DFT results

Within HSE06 on r2SCAN geometries, a Zn atom (bonded to 4 O; 2.46 Å from the defect) at an O vacancy holding two H (charge +2; as one H on metal and a hydroxyl; the missing O was bonded to 1 In, 2 Ga and 1 Zn; nearest metals Zn at 1.8 Å, In at 2.0 Å, Ga at 2.4 Å, Ga at 2.8 Å and Ga at 3.2 Å) in a-In–Ga–Zn–O with cation ratio In:Ga:Zn = 1:2:1 (remark: such values missed their lab check; a learned potential made the glass; includes a lasting rearrangement of the glass; the sign means little, as η is near 1) is found to have a quadrupole coupling C_Q of ⁶⁷Zn of 12.7 MHz.
An ordered monolayer of the phosphonic acid C2H7O3P (R-PO(OH)2 → RPO3H* + ½ H2, R = ethyl) on bare Cu(111) (5.21 molecules per nm², 2 per cell) was studied in BEEF-vdW on rev-vdW-DF2 geometries (remark: not checked against measurements), where its reaction energy per molecule (from the uncoated surface and the gas, negative if favourable) equals -0.78 eV and its work function of the uncoated surface equals 4.99 eV.
the reaction AlFI2* → AlI2* + F* on Al/Rh-terminated RhAl(110) was studied in r2SCAN+rVV10//rev-vdW-DF2 (remark: the same calculation in rev-vdW-DF2 missed its lab check; only an estimate, as no saddle converged), where its energy of the transition state relative to the gas-phase reactant equals -1.99 eV.
Within PBE0-D3(BJ)//ωB97X-D3(BJ), the product complex of the gas-phase silylation Al(CH3CH(CH3)O)(CH3)2 + SiH4 → Al(SiH3)(CH3)2 + CH3CH(CH3)OH (singlet) (remark: not checked against measurements) is found to have an enthalpy at 298 K relative to the separated reactants of 32.7 kJ/mol.
Within HSE06 on r2SCAN+rVV10 geometries, tetragonal (P42/nmc) Hf0.5Zr0.5O2:Sr with Sr at a cation-site fraction of 6.25% and compensating V_O at an O-site fraction of 3.12% (in-plane lattice fixed to the polar phase's (111) plane at 0% biaxial strain, most stable orientation of this phase, one Hf15Zr15Sr2O62 special quasirandom structure) (remark: not checked against measurements; the tetragonal cell is distorted, and is tetragonal only on average) is found to have a computed band gap (counting any defect levels) of 5.6 eV.
Within LAK ΔSCF on r2SCAN geometries, an In atom (with a share of the trapped electrons; neighbours O at 2.07, 2.10 and 2.30 Å; nearest metal In at 2.78 Å; 3.05 Å from the defect) at an O vacancy holding one H (charge -1; as H on metal; the missing O was bonded to 3 In and 1 Zn; nearest metals Zn at 1.9 Å, In at 2.2 Å, In at 2.6 Å, In at 3.1 Å and Zn at 3.7 Å) in a-In–Ga–Zn–O with cation ratio In:Ga:Zn = 1:1:2 (remark: not checked against measurements; a learned potential made the glass; metals trap two of the electrons, and in HSE06 such forms are almost never as stable as charge +1; includes a lasting rearrangement of the glass; without the cell's charged background, about 0.2 eV higher per unit of positive charge) is found to have a core-level In 3d binding-energy shift (relative to its element's mean in the defect-free film) of -0.08 eV.
Interstitial H in zinc-blende GaP (F-43m) (charge -1, C3v symmetry, local vibrational mode: the highest of 2, mainly a stretch of Ga-H) was studied in RPBE at r2SCAN's lattice (remark: rough, as the stretch pulls hard on its neighbours), where its harmonic wavenumber (64-site cell, one k-point) equals 1224 cm-1.
Within ωB97M-V//ωB97X-D3(BJ), the gas-phase dissociative electron attachment e⁻ + SnCl2(NMe2)2 → SnCl2(NMe2) + NMe2⁻ (remark: not checked against measurements) is found to have a thermochemical threshold energy at 0 K of 1.67 eV.
Within DFT-LDA, calcium- and titanium-codoped wurtzite GaN, with 16.7% and 16.7% of cation sites occupied, respectively ((0001) film, -2% biaxial strain, one Ga32Ca8Ti8N48 SQS) (remark: not checked against measurements) is found to have a lattice constant a of 3.204 Å and a lattice constant c of 5.293 Å.
Within r2SCAN with HSE06 band edges + a polaron self-interaction correction, Ga on Zr's site in ZrSiO4 (I41/amd) (remark: a charge may not be stable; such peaks were too low in GaN; this method missed its lab check on levels) is found to have an emission peak if radiative (electron capture at charge 0) of 4.07 eV.
Within transition-state theory on r2SCAN+rVV10 (no better than guessing on published processes), the initial uptake of tetrakis(dimethylamido)molybdenum with no inhibitor on bare TiN(100) versus amorphous SiO2 with 4.1 OH per nm² (precursor at 10 Pa) (remark: this method missed its lab check on sticking probabilities; first steps on ideal surfaces, not a film's selectivity; one patch of a glass that a learned potential made; the slab has a lower form; this approach missed its lab check on selectivity; uptake on SiO2 may be too high; uptake on TiN(100) may be too high) is found to have a log10 of the uptake rate on TiN(100) over that on SiO2 (150 °C) of 0.0, a log10 of the uptake rate on TiN(100) over that on SiO2 (250 °C) of 0.0 and a log10 of the uptake rate on TiN(100) over that on SiO2 (350 °C) of 0.0.
Within one-shot HSE06 on r2SCAN+rVV10 orbitals and geometries, a free-standing ZrO2 slab (parent phase: tetragonal P42/nmc, orientation: (101), cation layers: 6) (indexed on a 3.6 × 3.6 × 5.2 Å cell, bare, doped with 1 La for Zr and 1 interstitial H per 45 Å² cell, dopants in the outermost cation layer) (remark: not checked against measurements) is found to have a solution energy (taking up hexagonal La2O3 and H2O and giving off monoclinic ZrO2) of -2.236 eV per La.
Within HSE06 + one-dimensional multiphonon theory, substitutional Mn on the La site in A-La2O3 (overall spin moment 1 μB when the defect charge is +3, 2 μB when it is +2) (remark: the spin is unsure; may be a broken-symmetry spin state; the host also self-traps holes; from an extrapolated curve; such values missed their lab check badly, and real capture can be far faster) is found to have a direct multiphonon capture cross-section at 300 K (hole capture at charge +2) of 1.6e-19 cm², a direct multiphonon capture cross-section at 150 K (hole capture at charge +2) of 5.8e-21 cm², a direct multiphonon capture cross-section at 450 K (hole capture at charge +2) of 7.3e-19 cm², a direct multiphonon capture coefficient at 300 K (hole capture at charge +2) of 1.2e-12 cm³/s and an activation energy of the capture cross-section near 300 K (hole capture at charge +2) of 0.11 eV.
Ir on Mo's site in free-standing monolayer 2H-MoSe2 was studied in rev-vdW-DF2 (remark: not checked against measurements), where its formation energy when neutral (from fcc Ir and bcc Mo) equals 3.31 eV.
Within RPBE, an Ir(111) substrate with a pseudomorphic Rh coating (remark: the same calculation in r2SCAN+rVV10 missed its lab check on wetting) is found to have an energy per atom to add monolayer 1 from the unstrained bulk metal (negative if it wets) of -0.11 eV, an energy per atom to add monolayer 2 from the unstrained bulk metal of 0.00 eV, an energy per atom to add monolayer 3 from the unstrained bulk metal of 0.00 eV, a change in surface energy from the first monolayer, against the bulk metal of -0.27 J/m², a binding energy per atom of the first monolayer against free atoms (positive if bound) of 5.10 eV and an energy per atom to bury the first monolayer under the substrate's top layer of 0.07 eV.
CCHCHCHCC adsorbed on Al/Sc-terminated Al3Sc(111) was studied in rev-vdW-DF2, where its shortest bond from adsorbate C to surface Al equals 2.06 Å, its shortest bond from adsorbate C to surface Sc equals 2.11 Å, its longest C-C bond length within the adsorbate equals 1.42 Å and its longest C-H bond length within the adsorbate equals 1.10 Å.
Within r2SCAN with HSE06 band edges, substitutional Rh on the Ga site in cubic GaAs (remark: a charge may not be stable) is found to have a lowest stable charge of -2 e.
Within HSE06 ΔSCF, an O atom (bonded to 3 Al at 1.73 to 1.82 Å; 4.6 Å from the defect's centre; 4.2 Å into the amorphous Al2O3 from the interface) at an O vacancy (charge 0; 3.3 Å into the amorphous Al2O3 from the interface) in a stack of Al2O3/In0.5Ga0.5As(001) stack (cation-terminated substrate) (remark: atoms' shifts narrowly missed their lab check; one small model of the interface; the alloy is an ordered stand-in) is found to have a core-level O 1s binding-energy shift (relative to the same atom without the defect) of -0.08 eV.
Within r2SCAN-D4//ωB97X-D3(BJ), the gas-phase dissociative ionization e⁻ + SiMe(NCO) → SiMe⁺ + NCO + 2 e⁻ (remark: not checked against measurements) is found to have a thermochemical threshold energy at 0 K of 11.86 eV.
Within RPBE//rev-vdW-DF2, AlH2Cl adsorbed on Ru(0001) (remark: the same calculation in rev-vdW-DF2 missed its lab check on binding energies) is found to have a harmonic free energy of adsorption at 10 Pa (200 °C) of -1.69 eV, a harmonic free energy of adsorption at 10 Pa (300 °C) of -1.44 eV and a harmonic free energy of adsorption at 10 Pa (400 °C) of -1.20 eV.
A Ga atom (bonded to 5 O at 1.89 to 1.99 Å) in amorphous InGaZnO4 (cooled at 270 K/ps) (defect-free, quenched sample 4) was studied in r2SCAN meta-GGA (remark: such values missed their lab check; a learned potential made the glass), where its quadrupole coupling C_Q of ⁷¹Ga equals 14.5 MHz and its field-gradient asymmetry η equals 0.49.
Within transition-state theory on optB88-vdW//r2SCAN+rVV10, the reaction O-H* + HfCl4 → O-HfCl3* + HCl at a full inhibitor layer of trimethoxy(phenyl)silane (bound by SiPh(OMe)3 + H* → SiC8H11O2* + CH4O; 2.1 per nm²), less one molecule per cell, on amorphous SiO2 with 4.1×10¹⁴ OH/cm² (1.45 nm² surface unit cell, gas-phase pressure of 10 Pa) (remark: not checked against measurements; one patch of a glass that a learned potential made; the reference layer relaxed to a lower form; the slab has a lower form; with estimated vibrations) is found to have a log10 of the net rate per site in s⁻¹, ignoring competing reactions (150 °C) of 4.1, a log10 of the net rate per site in s⁻¹, ignoring competing reactions (250 °C) of 4.1 and a log10 of the net rate per site in s⁻¹, ignoring competing reactions (350 °C) of 4.1.
Within r2SCAN+rVV10, initially clean m-HfO2(001) after O → 2 Br exchange at 2.8 O/nm² (rearranged structure) (surface unit cell of 1.05 nm²) (remark: a rebuilt layer, which a real surface needn't reach) is found to have a shift of the vacuum level from the unmodified surface (against the potential deep in the slab) of 0.09 eV.
Within DFT (PBEsol), Ce-doped polar orthorhombic Hf0.5Zr0.5O2 (Pca2₁) with Ce on 12.5% of cation sites (no applied stress, one quasirandom Hf14Zr14Ce4O64 supercell, single-domain homogeneous reversal by way of the T phase (P4_2/nmc)) (remark: not checked against measurements) is found to have a switching barrier of 36.4 meV per formula unit, an energy of the reversed state relative to the start, with the dopants left in place of 3.4 meV per formula unit and a spontaneous polarization (half the charge switched along c) of 48.5 μC/cm².
A suspended (110)-oriented film, 1.13 nm in thickness, of Co1 Si2 (Fm-3m, no. 225) (6 atomic planes, ordered array of 5 F adatoms per nm² on the upper surface) was studied in RPBE on rescaled r2SCAN geometries (remark: not checked against measurements), where its adsorption energy per F atom (against ½ F2, negative if bound, without zero-point energy) equals -3.49 eV.
Within ωB97M-V//ωB97X-D3(BJ), the gas-phase dissociation InMeBr⁻ → InMe⁻ + Br (remark: not checked against measurements) is found to have a dissociation energy at 0 K of 4.26 eV.
monoclinic (P21/c) HfO2 with Y on 6.25% of the cation sites and F on 3.12% of the anion sites (stress-free, one quasi-random Hf30Y2O62F2 cell) was studied in r2SCAN+rVV10, where its effective coordination number of Y equals 6.9, its mean bond length of Y equals 2.239 Å, its effective coordination number of Hf equals 6.7, its mean bond length of Hf equals 2.127 Å, its effective coordination number of O equals 3.4 and its mean bond length of O equals 2.132 Å.
Within r2SCAN meta-GGA, antiperovskite Sc3InN (relaxed using the r2SCAN functional) is found to have a ballistic conductance per area (across the (001) plane) of 0.389 ×10¹⁵ S/m², a ballistic conductance per area (across the (110) plane) of 0.371 ×10¹⁵ S/m² and a ballistic conductance per area (across the (111) plane) of 0.372 ×10¹⁵ S/m².
A Zn atom (bonded to 4 O; 3.32 Å from the defect) at interstitial H (charge -1; as H on metal; nearest metals Zn at 1.6 Å, Zn at 1.7 Å, In at 3.0 Å, Zn at 3.3 Å and In at 3.4 Å) in amorphous In-Zn-O with In:Zn = 2:1 was studied in r2SCAN meta-GGA (remark: not checked against measurements; a learned potential made the glass; usually not the lowest form at this charge; without the cell's charged background, about 0.2 eV higher per unit of positive charge; with the core hole its sign may differ), where its initial-state Zn 1s binding-energy shift (relative to its element's mean in the defect-free film) equals 0.14 eV and its initial-state Zn 1s binding-energy shift (relative to the same atom without the defect) equals 0.03 eV.
Within rev-vdW-DF2//r2SCAN+rVV10, the reaction AlCl3* + pyridine(g) → AlCl3(py)* (py = pyridine) at a top Al atom (originally bonded to 3 O) on bare α-Al2O3(0001) (1.37 nm² cell) (remark: not checked against measurements; a state may be metastable) is found to have a reaction energy of the ligand's uptake of 1.35 eV.
wurtzite-phase Ga0.75Sc0.25N in which 4.17% vacancies on the cation sublattice are compensated by 4.17% vacancies on the nitrogen sublattice (unstressed single-domain crystal, disorder represented by a single Ga34Sc12N46 quasirandom cell) was studied in r2SCAN+rVV10 (remark: not checked against measurements), where its elastic constant C11 equals 248 GPa, its elastic constant C12 equals 105 GPa, its elastic constant C13 equals 87 GPa, its elastic constant C33 equals 244 GPa and its elastic constant C44 equals 61 GPa.
N occupying the oxygen site in amorphous 2:2:1 In-Ga-Zn oxide was studied in HSE06 (relaxed in HSE06) (remark: a learned potential made the glass; not checked against measurements, and a related check on crystals missed), where its standard deviation over sites of the effective correlation energy U equals 0.60 eV.